With r2SCAN, we obtain for the Σ3 (110) twist grain boundary in diamond-cubic Ge a minimum Ge-Ge separation of 2.38 Å.